Simulation summary

We ran r2SCAN on tetragonal LaMn4Sn2 in P4/nmm, no. 129 and found that its crystal density is 6.59 g/cm^3, its energy relative to competing phases is 18 meV per atom, its cohesive energy of the solid is 3.65 eV atom⁻¹ and its N(E_F) is 0.52 per eV per atom.